r2SCAN run on ordered Hf0.25Ti0.75O2 [Immm, orthorhombic], +1.2% biaxial strain in the (001) plane finished: volume = 11.2 Å³/atom
HSE03 run on Pb3S2Te [P-3m1, trigonal] finished: computed smallest direct gap = 0.932 eV
PBE run on cobalt ditelluride (CoTe2), freestanding sheet, +1% biaxial strain in its plane finished: work function = 4.95 eV
WC run on lead monotelluride (PbTe), freestanding sheet finished: hole mass (harmonic mean over directions) = 0.432 m_e
MACE-MPA-0 (machine-learned potential) run on YCu2GaO4 [P-3m1] (remark: without LO-TO splitting) finished: top optical phonon = 677 cm-1
SevenNet-0 (machine-learned potential) run on Ce2AsO2 [I4/mmm, tetragonal] finished: volume = 18.8 Å³/atom
SevenNet-l3i5 (machine-learned potential) run on Cs3Rb3O2Br2 [Fmmm, orthorhombic], +3% biaxial strain in the (001) plane, other dimensions held finished: energy relative to the unstrained cell = 7.487 meV/atom, mean in-plane stress, positive in tension = 0.974 GPa
r2SCAN run on Pb2BiTaO6 [Amm2], +2.25% shear strain between [001] and [100] finished: mean distance to the nearest neighbour = 2.067 Å, shortest distance from Bi to its first shell of neighbours = 2.263 Å, longest distance from Bi to its first shell of neighbours = 2.407 Å